Calculated properties

ruthenium (0001) surface with an ordered (2×2) oxygen adlayer in hcp hollows at 1/4 monolayer coverage, reaction MoCl5 → MoCl4* + Cl* at a full inhibitor layer of (dimethylamino)trimethylsilane (bound by SiMe3(NMe2) → SiC3H9* + C2H6N*; 1.1 per nm²), less one molecule per cell,, lateral cell area: 1.76 nm² | r2SCAN+rVV10 (remark: an unconfirmed saddle; other bonds change too) | transition-state Mo–Cl distance (reacting atoms) 2.89 angstrom | transition-state Mo–Ru distance (reacting atoms) 2.71 angstrom | transition-state Cl–Ru distance (reacting atoms) 2.47 angstrom